The (010) face of monoclinic BiCaClO2 (P21/m, monoclinic) (8.2 Å thin film) was studied in PBEsol+D3(BJ), where its ionization potential equals 5.9 eV.

Within mTASK, the (110) face of monoclinic Si (C2/m, monoclinic) (H-terminated 10.8 Å slab) is found to have an ionization potential of 5.6 eV.